Computed values

According to rev-vdW-DF2, solid La(C12H19)3 (C12H19 has SMILES Cc1c(C)c(C)[c-](C(C)C)c1C) (molecular crystal, space group C2/c, 4 formula units per primitive cell) has a mean La-C bond length of 2.916 Å, a shortest intermolecular d(C···H) of 2.51 Å, a shortest intermolecular H···H distance of 2.20 Å and a shortest intermolecular C···C distance of 3.36 Å.